With PBEsol on HSE06 geometries, we obtain for a vacancy of N in wurtzite AlN in P63mc (charge -2, spin 1/2, about Cs symmetry, nucleus: Al with 4 N at 1.86 to 1.90 Å, 5.24 Å from the atom with the most spin, mean of 2 alike) (remark: the isotropic part lacks core polarization) a ²⁷Al isotropic hyperfine coupling constant of 33.0 MHz and a b(²⁷Al) = (A$_{∥}$ − A$_{iso}$)/2 of 1.76 MHz.
Calculations on the Ge–vacancy complex (Ge$_{Al}$–V$_{Al}$) in alpha-Al$_{2}$O$_{3}$ in #167 (charge -1, spin 1/2, about C1 symmetry, nucleus: Al with 6 O at 1.84 to 1.99 Å, 1.99 Å from the atom with the most spin) with r2SCAN on HSE06 geometries (remark: the isotropic part lacks core polarization) yield a ²⁷Al isotropic hyperfine coupling constant of -12.4 MHz and a b(²⁷Al) = (A$_{∥}$ − A$_{iso}$)/2 of 0.70 MHz.
Calculations on the Al–vacancy complex (Al$_{Ti}$–V$_{O}$) in rutile (TiO$_{2}$) (charge 0, spin 1/2, about C1 symmetry, nucleus: Al with 5 O at 1.76 to 1.95 Å, part of the defect, 2.87 Å from the atom with the most spin) with DD-PBE0 on HSE06 geometries (remark: the isotropic part lacks core polarization) yield a ²⁷Al isotropic hyperfine coupling constant of 20.6 MHz and a b(²⁷Al) = (A$_{∥}$ − A$_{iso}$)/2 of 0.47 MHz.